ReRu (R-3m) by PBEsol → density of states within about 0.2 eV of the Fermi level 0.979 states/eV per atom, mean Fermi velocity 5.679 10⁵ m/s, energy relative to the P3m1 structure 115.9 meV/atom
B4As3Sb (Cm), -2% biaxial strain in the (001) plane by PBEsol (remark: doubtful) → mean electronic relative permittivity 10.28, long-wavelength refractive index (mean over directions) 3.207
ordered Hf0.5Zr0.5N (C2/m), +2.4% (010) biaxial strain, out-of-plane dimension fixed by MACE-MPA-0 (machine-learned potential) → energy relative to the unstrained cell 23.83 meV/atom, mean in-plane stress, positive in tension 12.51 GPa
Ru4Ge3C (R3) by PET-OMat-S (machine-learned potential) → elastic constant C44 43.94 GPa, Poisson's ratio (Hill average) 0.340, longitudinal speed of sound in a polycrystal 5.138 km/s, transverse speed of sound in a polycrystal 2.530 km/s, elastic Debye temperature 352.8 K
GeSnSe2 (Pma2) by HSE06@PBE → calculated band gap 0.7 eV
CuMgO6Zn4 (P3m1) by PBE → magnetic moment 0.0 μB/atom
Ni (I4/mmm) by LDA (remark: doubtful) → density of states within about 0.4 eV of the Fermi level 2.065 states/eV per atom
ordered Ta1.5Nb1.5Ge (R32) by r2SCAN → density of states within about 0.2 eV of the Fermi level 1.141 states/eV per atom
Au3CsIN (P3m1) by PET-OMAD-S (machine-learned potential) (remark: without LO-TO splitting) → highest zone-center phonon 513 cm-1
Li2MoO6Sn (R-3), under biaxial strain of -3% in the (0001) plane by PET-OMAD-S (machine-learned potential) → volume 10 Å³/atom
zinc blende BrCu by PBEsol → energy relative to the Pa-3 structure -34.61 meV/atom
BaCu2S3 (Cmcm) by PBEsol → density 5.014 g/cm³, mean distance to the nearest neighbour 2.420 Å, lattice constant a 8.559 Å, lattice constant b 10.19 Å, lattice constant c 5.477 Å, mean distance from the Cu site to its 4 nearest neighbours 2.270 Å
AlBN2 (R3m), -2% biaxial strain in the (0001) plane by PBEsol → energy relative to the unstrained cell 12.66 meV/atom, mean in-plane stress, positive in tension -12.61 GPa
ordered Mg0.5Zn0.5O (C2/m), +2% uniaxial strain parallel to [001] by PBEsol → volume 10 Å³/atom
AgGeMn (I4/mmm) by PET-OMat-S (machine-learned potential) → lowest optical phonon at the zone centre (negative if imaginary) 41.98 cm⁻¹
Sr2CrAl3O8 (P21) by r2SCAN → largest spin moment on one atom 2.760 μB
CSi2 (P-3m1) by PET-OMAD-S (machine-learned potential) → volume 15 Å³/atom
Cd2Zn3S4Se (R3m), at 1 GPa by r2SCAN → lattice constant a 3.954 Å, lattice constant c 49.06 Å, density 4.710 g/cm³, mean distance to the nearest neighbour 2.395 Å, shortest distance from Cd to its first shell of neighbours 2.492 Å, longest distance from Cd to its first shell of neighbours 2.524 Å
C2PbSi (R3m) by SevenNet-l3i5 (machine-learned potential) → formation energy 0.8 eV/atom
CePd2Si2 (I4/mmm), under biaxial strain of -1.6% in the (001) plane by PBEsol → volume 17 Å³/atom
CoNiSi4 (R-3m), under biaxial strain of +1% in the (10-10) plane by PET-MAD-S 1.6 (machine-learned potential) → volume 13 Å³/atom
O6PbSnSrTi (I-4) by LDA → density 7.520 g/cm³, mean distance to the nearest neighbour 2.080 Å, lattice constant a 5.550 Å, lattice constant c 7.993 Å
ordered LiCl0.5Br0.5 (P3m1) by SevenNet-l3i5 (machine-learned potential) → volume 23 Å³/atom
Fe4GeK2O9 (C2) by PBE+U → largest spin moment on one atom 4.220 μB
CoFe (R-3m) by WC → density of states within about 0.2 eV of the Fermi level 1.022 states/eV per atom, mean Fermi velocity 3.028 10⁵ m/s, spin polarisation near the Fermi level -58.65 %, largest spin moment on one atom 2.549 μB [experiment: CoFe (Pm-3m): ordered moment 2.9 μB (for Fe, ordered alloy, neutron diffraction and magnetometer)]
t-O2Zr, strained +4.5% in shear between [001] and [100] by HSE06@PBE → calculated band gap 6.1 eV [experiment: unstrained O2Zr (tetragonal, P42/nmc): band gap 5.8 eV]
GeSi2 (C2/m), +2.4% uniaxial strain parallel to [100] by GFN1-xTB (tight binding) → volume 23 Å³/atom
β-Br4Si, at p = 0.5 GPa by r2SCAN → electron effective mass 0.67 m_e
RuSiZr (P-62m), under biaxial strain of +3% in the (11-20) plane by AM05 → density of states within about 0.2 eV of the Fermi level 0.461 states/eV per atom
AlInGa2O6 (P-3m1) by GW (G0W0@PBE) → calculated band gap 3.8 eV
CaY2Ge2 (P4/mbm) by PET-OMat-S (machine-learned potential) → lowest optical phonon at the zone centre (negative if imaginary) 87.85 cm⁻¹
SiVZr (P4/nmm), strained +3% in shear between [001] and [100] by PBEsol → density of states within about 0.2 eV of the Fermi level 0.501 states/eV per atom